{"compound": "hexagonal Mn₃SnGe₂", "space_group": "P6/mmm, no. 191", "method": "DFT-PBEsol", "density of states within about 0.2 eV of the Fermi level [states/eV per atom]": 0.493, "spin polarisation near the Fermi level [%]": -15.35, "largest spin moment on one atom [μB]": 1.990, "magnetocrystalline anisotropy (positive for an easy axis) [meV/atom]": 0.071, "magnetocrystalline anisotropy per volume (positive for an easy axis) [MJ/m³]": 0.734, "orbital moment of the most magnetic element [μB]": 0.027}
{"compound": "orthorhombic CaEuFe₄Si₄", "space_group": "Cmmm, no. 65", "system": "-3% biaxial strain in the (010) plane", "method": "DFT-PBEsol", "remark": "doubtful: the average over energy may be far from the value at the Fermi level itself, and can even change the other way", "density of states within about 0.2 eV of the Fermi level [states/eV per atom]": 1.243}